Relaxed structures from a DFT study of Ti(OiPr)4 adsorbed on hydroxylated β-Ga2O3(010), with 5.8 terminal OH and 5.8 bridging OH per nm²

They can include metastable forms and reference structures, such as a clean host or a free molecule. Learned potentials proposed many of the starting structures, and made any amorphous part.

A slab (C12Ga72H76O136Ti), relaxed in r2SCAN+rVV10 with the first 96 atoms held:
297
Lattice="14.7104 0 0 -4.4115 14.0154 0 0 0 36" pbc="T T F"
H 5.008 3.412 5
H 8.441 8.084 5
H -2.836 12.756 5
H 7.893 0.431 5.139
H 9.498 3.09 5.079
H 11.326 5.103 5.139
H -1.779 7.761 5.079
H 0.048 9.774 5.139
H 1.654 12.433 5.079
H 12.635 1.206 5.336
H 1.358 5.877 5.336
H 4.791 10.549 5.336
O 10.323 3.502 5.364
O -0.954 8.173 5.364
O 2.478 12.845 5.364
O 8.291 1.228 5.535
O 11.724 5.899 5.535
O 0.447 10.571 5.535
O 13.489 1.048 5.75
O 2.212 5.719 5.75
O 5.645 10.391 5.75
O 5.102 3.71 5.909
O 8.535 8.382 5.909
O -2.743 13.053 5.909
H 9.914 0.889 6.333
H -1.364 5.561 6.333
H 2.069 10.233 6.333
H 1.033 0.65 6.401
H 2.525 4.18 6.381
H 4.466 5.321 6.401
H 5.958 8.852 6.381
H 7.899 9.993 6.401
H 9.391 13.524 6.381
H 6.854 3.917 6.567
H 10.287 8.589 6.567
H -0.99 13.261 6.567
Ga 7.335 1.66 7.008
Ga 10.814 2.934 6.998
Ga 10.768 6.331 7.008
Ga -0.463 7.606 6.998
Ga -0.509 11.003 7.008
Ga 2.97 12.278 6.998
O 10.57 1.066 7.053
O 0.916 1.293 7.136
O 2.615 3.455 7.065
O -0.707 5.738 7.053
O 4.349 5.965 7.136
O 6.048 8.127 7.065
O 2.726 10.41 7.053
O 7.782 10.637 7.136
O 9.481 12.798 7.065
O 5.57 1.182 7.155
Ga 13.85 2.091 7.242
O 7.525 3.516 7.152
O 12.559 3.455 7.205
O 9.003 5.854 7.155
Ga 2.572 6.763 7.242
O 1.282 8.126 7.205
O 10.958 8.188 7.152
O -2.274 10.526 7.155
Ga 6.005 11.435 7.242
O 4.715 12.798 7.205
O -0.319 12.86 7.152
Ga 4.351 2.613 7.259
Ga 7.784 7.285 7.259
Ga -3.493 11.957 7.259
Ga 8.394 4.597 8.533
Ga -2.884 9.269 8.533
Ga 0.549 13.941 8.533
Ga 9.758 0.061 8.556
Ga 1.77 0.637 8.643
O 8.154 1.129 8.585
O 3.483 1.302 8.596
O -0.02 3.383 8.602
O 9.978 3.512 8.553
Ga 1.696 4.046 8.585
Ga 13.19 4.732 8.556
Ga 5.202 5.309 8.643
O 11.587 5.801 8.585
O 6.916 5.973 8.596
O 3.413 8.055 8.602
O -1.3 8.184 8.553
Ga 5.129 8.718 8.585
Ga 1.913 9.404 8.556
Ga 8.636 9.98 8.643
O 0.309 10.472 8.585
O 10.349 10.645 8.596
O 6.846 12.727 8.602
O 2.133 12.855 8.553
Ga 8.562 13.39 8.585
O 13.198 1.173 8.746
O 1.921 5.845 8.746
O 5.354 10.517 8.746
O 4.974 3.508 8.767
O 8.407 8.18 8.767
O -2.871 12.852 8.767
O 10.549 1.043 10.04
O 7.609 3.646 10.047
O -0.739 5.717 10.044
O 11.052 8.313 10.05
O 2.711 10.388 10.04
O -0.227 12.988 10.047
O 5.622 1.148 10.133
Ga 7.353 1.837 10.068
Ga 10.791 2.858 10.072
O 12.53 3.528 10.141
O 9.055 5.822 10.132
Ga 10.794 6.503 10.081
Ga -0.485 7.532 10.069
O 5.948 8.145 10.144
O 1.259 8.198 10.133
O -2.223 10.492 10.13
Ga -0.494 11.179 10.066
Ga 2.948 12.205 10.073
O 4.691 12.871 10.139
O 0.939 1.2 10.186
Ga 13.998 2.18 10.213
Ga 4.15 2.491 10.217
O 2.504 3.477 10.156
O 4.372 5.872 10.184
Ga 2.72 6.849 10.207
Ga 7.595 7.165 10.218
O 7.802 10.54 10.186
Ga 6.155 11.526 10.215
Ga -3.693 11.835 10.217
O 9.37 12.821 10.155
Ga 9.808 0.142 11.569
O 8.161 1.141 11.569
O -0.01 3.464 11.647
O 9.992 3.541 11.587
Ga 8.356 4.545 11.562
Ga -1.486 4.818 11.574
O 11.575 5.814 11.6
O 3.433 8.135 11.641
O -1.267 8.213 11.589
Ga 11.795 9.214 11.569
Ga 1.963 9.485 11.563
O 0.324 10.484 11.562
O 10.313 10.563 11.648
O 2.164 12.883 11.599
Ga 0.518 13.886 11.562
Ga 1.711 0.535 11.731
O 3.45 1.216 11.659
O 13.269 1.278 11.747
O 4.88 3.391 11.74
Ga 1.734 4.127 11.71
Ga 5.147 5.201 11.721
O 1.99 5.944 11.736
O 6.881 5.89 11.661
O 8.326 8.068 11.748
Ga 5.172 8.811 11.677
Ga 8.581 9.884 11.727
O -2.963 12.739 11.736
O 6.868 12.806 11.656
Ga 8.611 13.477 11.71
O 5.434 10.623 11.753
O 10.594 1.17 13.016
O 7.539 3.519 13.006
O -0.684 5.819 13.022
O 10.993 8.206 13.011
O 2.75 10.492 13.027
O -0.292 12.859 12.997
Ga 7.332 1.709 13.091
Ga 10.801 2.977 13.136
Ga 10.743 6.41 13.129
Ga -0.45 7.619 13.126
Ga -0.511 11.053 13.08
Ga 2.981 12.295 13.142
O 5.619 1.033 13.174
Ga -0.683 2.286 13.233
O 12.516 3.641 13.173
O 9.032 5.704 13.169
O 4.361 5.885 13.24
Ga 2.75 6.947 13.219
Ga 7.566 7.081 13.248
O 5.967 8.156 13.215
O 1.264 8.302 13.151
O -2.218 10.383 13.154
Ga 11.001 11.752 13.248
O 4.691 12.983 13.164
O 0.928 1.214 13.251
Ga 4.119 2.404 13.252
O 2.533 3.497 13.26
O 7.793 10.537 13.266
Ga 6.198 11.631 13.254
O 9.402 12.834 13.258
Ga 9.946 0.278 14.536
Ga 8.174 4.4 14.522
Ga -1.359 4.942 14.546
Ga 11.651 9.071 14.544
Ga 2.082 9.589 14.538
Ga 0.337 13.731 14.515
O 3.527 1.147 14.631
O 8.176 1.054 14.612
O 4.992 3.477 14.647
O -0.071 3.559 14.581
O 11.591 5.778 14.649
O -1.314 8.223 14.649
O 3.374 8.21 14.605
O 0.325 10.408 14.598
O 10.41 10.493 14.599
O -2.841 12.832 14.64
O 6.815 12.914 14.595
O 13.215 1.274 14.75
O 9.906 3.576 14.671
O 6.94 5.842 14.669
O 1.918 5.943 14.714
O 8.476 8.102 14.665
Ga 5.106 8.774 14.712
O 5.294 10.62 14.696
O 2.067 12.876 14.676
Ga 1.764 0.67 14.815
Ga 1.671 4.074 14.8
Ga 5.173 5.321 14.796
Ga 8.675 9.953 14.779
Ga 8.567 13.42 14.803
H 5.691 3.078 15.203
H -2.182 12.415 15.226
H 8.033 1.724 15.326
H 0.195 11.046 15.338
H 10.022 2.839 15.35
H 2.537 6.142 15.45
H 11.504 6.456 15.371
H -1.23 7.545 15.371
H 2.14 12.153 15.361
H 13.882 1.45 15.459
H 8.42 7.772 15.603
H 5.555 10.856 15.627
O 7.404 3.25 15.825
O -0.406 12.643 15.869
O 10.366 1.38 15.981
O -0.963 5.941 16.043
O 11.207 8.067 16.018
O 2.418 10.589 16.053
H 4.195 12.593 16.132
H 6.535 7.556 16.197
O 0.797 1.098 16.28
H 11.283 1.316 16.268
O 4.236 5.745 16.286
O 5.864 8.25 16.281
O 2.161 3.521 16.44
O 8.022 10.442 16.388
O 9.068 12.878 16.447
H -0.14 5.718 16.485
H 10.413 8.312 16.509
H 3.257 10.448 16.509
H 1.184 1.898 16.678
H 7.567 3.494 16.74
H 2.993 3.921 16.721
H 4.534 6.581 16.67
H 8.435 11.3 16.654
H 9.908 13.271 16.719
H -0.251 12.896 16.782
H 9.091 5.469 16.906
H 6.492 12.583 17.075
C 4.37 12.804 17.191
O 8.197 7.932 17.348
H 4.402 13.886 17.326
H 7.381 5.436 17.431
O 5.607 10.762 17.442
C 5.665 12.171 17.672
H 3.516 12.401 17.744
C 8.412 5.582 17.762
Ti 6.92 9.393 17.907
H 4.039 8.114 18.024
H 10.726 6.945 18.094
C 8.566 6.979 18.34
H 8.67 4.814 18.498
C 9.982 7.217 18.846
H 4.894 5.962 18.98
C 4.455 8.078 19.045
O 5.819 8.422 18.987
H 10.117 8.269 19.099
C 5.916 12.53 19.127
H 7.871 7.069 19.186
O 7.916 10.11 19.214
H 5.804 13.608 19.264
H 6.925 12.256 19.422
H 3.819 10.091 19.457
H 3.282 6.345 19.599
C 4.326 6.665 19.591
H 10.172 6.62 19.741
H 5.203 12.02 19.779
H 2.645 8.852 19.94
C 3.708 9.098 19.891
H 9.435 11.992 20.217
H 10.266 10.443 20.423
H 4.711 6.626 20.613
C 8.123 10.32 20.599
C 9.438 11.058 20.782
H 4.113 9.109 20.906
H 7.303 10.956 20.959
H 8.917 8.373 21.099
H 7.146 8.481 21.152
C 8.074 9.011 21.367
H 9.606 11.287 21.836
H 8.123 9.211 22.44

The free adsorbate (C12H28O4Ti), relaxed in r2SCAN+rVV10:
45
C12H28O4Ti
Ti 0.252 -0.138 -0.728
C -0.485 -1.167 3.242
C 0.621 -0.984 2.217
C 1.341 -2.286 1.903
O 0.063 -0.446 1.036
H -0.989 -0.219 3.433
H -1.221 -1.882 2.87
H -0.08 -1.542 4.183
H 1.35 -0.256 2.602
H 0.629 -3.022 1.522
H 2.108 -2.124 1.145
H 1.815 -2.691 2.799
C -1.518 3.56 -1.543
C -1.179 2.552 -0.458
C -2.393 2.157 0.366
O -0.62 1.404 -1.066
H -0.63 3.81 -2.124
H -2.265 3.14 -2.219
H -1.919 4.477 -1.105
H -0.422 2.989 0.21
H -2.119 1.405 1.106
H -2.806 3.025 0.884
H -3.166 1.742 -0.285
C -2.828 -1.323 -1.673
C -1.626 -2.236 -1.855
C -1.645 -3.404 -0.883
O -0.423 -1.512 -1.695
H -3.757 -1.861 -1.872
H -2.861 -0.949 -0.646
H -2.765 -0.468 -2.347
H -1.624 -2.624 -2.883
H -1.653 -3.029 0.144
H -0.76 -4.027 -1.018
H -2.534 -4.02 -1.034
C 4.086 0.196 0.074
C 3.121 0.842 -0.907
C 2.662 2.214 -0.437
O 2.017 -0.017 -1.098
H 4.989 0.8 0.184
H 4.371 -0.798 -0.271
H 3.612 0.101 1.054
H 3.619 0.946 -1.881
H 3.511 2.892 -0.327
H 1.958 2.648 -1.148
H 2.165 2.127 0.534
